First-principles data

amorphous Ga-Zn oxide (Ga:Zn = 1:2), Zn atom (bonded to 4 O; 3.42 Å from the defect) at an O vacancy holding one H (charge +1; as H on metal; the missing O was bonded to 1 Ga and 3 Zn; nearest metals Ga at 1.8 Å, Zn at 1.9 Å, Zn at 2.4 Å, Zn at 3.0 Å and Zn at 3.2 Å)
functional: HSE06 on r2SCAN geometries
remark: such values missed their lab check; a learned potential made the glass
⁶⁷Zn quadrupole coupling C_Q (eQV_zz/h): 41.4 MHz

CH3CH(CH3)NH2(a) → CH3CH(CH3)NH(a) + H(a) on the Al-terminated (001) face of θ-CuAl2
functional: harmonic transition-state theory on r2SCAN+rVV10//rev-vdW-DF2
remark: the same calculation in rev-vdW-DF2 missed its lab check on barriers
log10 of the forward rate coefficient in s⁻¹ at 200 °C: 5.4
log10 of the forward rate coefficient in s⁻¹ at 300 °C: 6.7
log10 of the forward rate coefficient in s⁻¹ at 400 °C: 7.7
log10 of the backward rate constant in site⁻¹ s⁻¹ at 300 °C and unit coverages: 1.3
log10 of the probability of reaction per surface impingement from the gas at 300 °C: -0.2

gas-phase ligand exchange Ru(Me-amd)2(CO)2 + AlH3 → RuH(Me-amd)(CO)2 + AlH2(Me-amd), Me-amd: N,N'-dimethylacetamidinate
functional: PBE0-D3(BJ) on a saddle from the learned potential OrbMol-v2
remark: not checked against measurements; DFT didn't confirm this saddle
zero-point-exclusive TS energy relative to the reactants at infinite separation (S = 0 path, elementary step 2 of 2): -209.1 kJ/mol

initially clean monoclinic HfO2(-111) with 1.5 O per nm² each replaced by 2 Cl, removal of one surface atom as HfCl4(g), 1.31 nm² cell
functional: rev-vdW-DF2//r2SCAN+rVV10
remark: not checked against measurements; an upper bound
E_rem, lowest value among the sites found, any ligands sourced from the surface: 7.37 eV

amorphous In-Ga mixed oxide with a molar In-to-Ga ratio of 1:2, O atom (bonded to 1 In and 2 Ga; 2.84 Å from the defect) at an O vacancy holding one H (charge +1; as H on metal; the missing O was bonded to 4 Ga; nearest metals Ga at 1.8 Å, Ga at 2.0 Å, Ga at 2.2 Å, Ga at 2.2 Å and Ga at 3.3 Å)
functional: LAK on r2SCAN geometries
remark: such values missed their lab check; a learned potential made the glass
¹⁷O quadrupole coupling constant (C_Q): 4.61 MHz

reaction Ni(CH2CCH2)(Cp)* → Ni(Cp)* + CH2CCH2* on Si-terminated NiSi2(111)
functional: r2SCAN+rVV10//rev-vdW-DF2
remark: the same calculation in rev-vdW-DF2 missed its lab check; the barrier may be far too high, as the path may not begin at the reactant's lowest pose
activation energy from the adsorbed reactant: 0.61 eV

AlMe2(OiPr) adsorbed on β-Si3N4(0001) with 6.0 NH2 and 6.0 NH per nm², coverage 0.67 per nm², intact
functional: r2SCAN+rVV10
E_def(surface): 0.48 eV
adsorbate strain energy (distortion/interaction analysis): 0.68 eV
adsorbate-surface interaction energy E_int at the adsorbed geometry: -3.00 eV
nonlocal dispersion contribution to the adsorption energy: -0.46 eV

ruthenium cluster (n = 2) on a bare alpha-phase MoO3(010) substrate, unreacted with the surface
functional: rev-vdW-DF2
remark: the same calculation in r2SCAN+rVV10 missed its lab check; may include a change of the surface itself; an atom lies within the surface
energy of the heaped or upright form less the flat-lying form: 0.49 eV

polar orthorhombic (Pca21) HfO2 with uncompensated vacancies on 3.12% of the O sites, stress-free, Hf32O62 cell, uniform polarization reversal with the polar and spacer layers swapping roles
functional: r2SCAN+rVV10
remark: another path to the same state is lower
saddle-point volume per cation site: 35.10 Å³
calculated bandgap (at the transition state): 1.69 eV

MoLu6Sb2 (P-62m), r2SCAN structure
functional: r2SCAN + Boltzmann transport with a constant mean free path
remark: this method missed its lab check; without dispersion, so weakly bound layers or chains may lie too far apart; the bands' parts of the mean Hall coefficient nearly cancel, so unequal scattering could change even its sign; so anisotropic that a polycrystal's value can lie far from the mean
apparent carrier density 1/(e·abs(⟨RH⟩)) at 295 K: 0.220 ×10²² cm⁻³
μ_Hall/ℓ (T = 295 K, MFP ℓ in nm): 2.68 cm²/(V s)

a-InGaZnO4 (cooling rate 3 K/ps), O atom (bonded to 3 In and 1 Ga at 1.94 to 2.34 Å), defect-free, quenched sample 4
functional: r2SCAN with semicore states
remark: such values missed their lab check; a learned potential made the glass
¹⁷O quadrupole coupling constant (C_Q): 2.47 MHz

bare Ru(0001), reaction HfCp(NMe2)3 → C11H22HfN3* + H* (by C-H scission; HfCp(NMe2)3 = (cyclopentadienyl)tris(dimethylamido)hafnium) at a full inhibitor layer of ethanol (bound by EtOH → C2H5O* + ½ H2; 5.7 per nm²), 1.57 nm² cell
functional: r2SCAN+rVV10
remark: not checked against measurements; a product has no bond to the surface, and might desorb; the inhibitors move aside, over an unknown barrier
reaction energy to the adsorbed products, relative to the separated reactants: 0.83 eV

Al3Nb (I4/mmm), O interstitial, under 1 bar of O2, if no compound forms
functional: r2SCAN
remark: not checked against measurements; beyond the dilute limit, so only a formal value
log₁₀ solubility of O (O/host atomic ratio) at 100 °C: 16.5
log₁₀ solubility of O (O/host atomic ratio) at 400 °C: 7.1
log₁₀ solubility of O (O/host atomic ratio) at 800 °C: 2.8

Ge (Fd-3m), under a constant hydrostatic pressure of 4 GPa, in tension along [111], other stresses relaxed, stress and strain counted from the hydrostatic state
functional: r2SCAN
smallest Christoffel matrix eigenvalue ρv² over all directions at 17.5% tensile strain: 13.2 GPa

the aqueous cleavage of the Si-N bond of SiH(OH)2-NHSiH3 (a cluster model of silicon nitride) by water, 3 further explicit waters, in pure water, direct path with no adduct
functional: DLPNO-CCSD(T)/CBS//B3LYP-D4 plus ωB97M-V/SMD solvation
remark: this method missed its lab check; ωB97M-V's Si-N barriers are far below those from measured etch rates
effective activation Gibbs energy at 25 °C (maximum rise above the lowest preceding minimum, reactants included): 91.8 kJ/mol
log10 of the reaction rate per bond in 1/s from the Eyring equation for pure water at 25 °C: -3.3

a shorted capacitor of wurtzite Al0.67Sc0.33N (0001) between Al(111) electrodes, 8 cation planes thick, ordered alloy with zigzag chains of the rarer cation, fcc Al strained to fit the film, abrupt single-domain model, with 2/3 N added for each outermost cation at its top interface, polarized toward the top interface
functional: LDA on r2SCAN+rVV10 geometries
remark: not checked against measurements; an electrode reconstructed; an electrode reconstructed in the reference capacitor; includes any change in the interface's reconstruction
formation energy with respect to the stoichiometric interface and N2 at 0 K, without corrections: -2.87 eV per N added

gaseous RuS3, name: ruthenium trisulfide
functional: CCSD(T)//ωB97X-D3(BJ)
remark: not checked against measurements
electron affinity (vertical): 2.60 eV
AEA: 2.87 eV
anion vertical detachment energy: 2.78 eV

surface reaction cyclo[CCH(O)CHCHCHCH2](ads) → cyclo[CCH(O)CHCHCHCH](ads) + H(ads) on Rh(211)
functional: rev-vdW-DF2
remark: this method missed its lab check
activation energy from the adsorbed reactant: 0.76 eV

amorphous In-Ga-Zn oxide (In:Ga:Zn = 4:1:1), O atom (bonded to 2 In and 1 Ga; 2.70 Å from the defect) at interstitial H (charge -1; as H on metal; nearest metals In at 1.8 Å, In at 2.0 Å, In at 2.4 Å, In at 3.2 Å and In at 3.6 Å)
functional: r2SCAN
remark: not checked against measurements; a learned potential made the glass; the structure isn't a minimum in HSE06; usually not the lowest form at this charge; includes a lasting rearrangement of the glass; without the cell's charged background, about 0.2 eV higher per unit of positive charge; with the core hole its sign may differ
ΔEB(O 1s, initial state) with respect to the pristine-film O average: 0.08 eV
O 1s BE shift (initial state only, same atom, defective minus pristine): -0.07 eV

SiHBr adsorbed on Si-terminated ZrSi2(021) (axes c < a < b)
functional: r2SCAN+rVV10//rev-vdW-DF2
remark: the same calculation in rev-vdW-DF2 missed its lab check
formation energy E_f with respect to gaseous SiH4, HBr and H2: -1.82 eV

α-quartz SiO2, defect pair of Sn replacing Si and an O-site vacancy, charge +1, spin 1/2, about C1 symmetry, nucleus: O with 1 Si at 1.60 Å and 1 Sn at 1.95 Å, 1.95 Å from the atom with the most spin
functional: r2SCAN on HSE06 geometries
remark: this charge is never the stable one
¹⁷O CQ: -5.12 MHz
site spin magnetisation (Voronoi-cell integration): 0.123 electrons

gaseous TiI2, name: titanium diiodide
functional: PBE0-D3(BJ)//ωB97X-D3(BJ)
remark: not checked against measurements; a ground state's spin is unsure; probably a little low, as the bonds to iodine come out too short
anion vertical detachment energy: 1.82 eV

Co(cyclo[C(CHCH3)CHCHCHCH])(EtCp) adsorbed on Si-terminated CoSi2(111) precovered with 16.1 Si per nm², 1.49 nm² cell
functional: r2SCAN+rVV10//rev-vdW-DF2
remark: the same calculation in rev-vdW-DF2 missed its lab check on clean surfaces
formation energy referenced to solid Co and gas-phase CH4 and H2: 14.65 eV
E_ads − E_ads(clean surface), positive if weaker: -0.07 eV

gaseous PdF3⁺, singlet, cation of: palladium trifluoride
functional: ωB97X-D3(BJ)
remark: a ground state's spin is unsure
stockholder (Hirshfeld) charge on Pd: 1.33 e
Hirshfeld partial charge on each fluorine atom: -0.11 e